Calculated properties

MACE-MPA-0 (machine-learned potential) gives monoclinic ZnSi₂O₅ (C2/c, No. 15) a lowest optical phonon at the zone centre (negative if imaginary) of 54.49 cm⁻¹. MACE-MPA-0 (machine-learned potential) gives cubic beryllium ruthenium germanide (Be₄RuGe) (F4̄3m, No. 216) a lowest optical phonon at the zone centre (negative if imaginary) of 196.2 cm⁻¹. PBEsol predicts that NbMnRhAl (F-43m) has a lowest optical phonon at the zone centre (negative if imaginary) of 203.2 cm⁻¹. SevenNet-0 (machine-learned potential) predicts that monoclinic ScRb₂SbS₄ (P2/m, No. 10) has a lowest optical phonon at the zone centre (negative if imaginary) of -65.11 cm⁻¹.